Simulation summary

Sc₅SiTe₅ (P1̄, triclinic), selenium substitutional on tellurium (SeTe) (site 3 of 3), 1/15 substitution by SCAN+rVV10 (remark: doubtful: it includes the strain energy of another functional's geometry) -> substitution energy -0.85 eV